DFT results

CoPtSi2 (Pmc21) was studied in DFT-PBEsol, where its N(E) within ~0.2 eV of EF equals 0.230 states/eV per atom.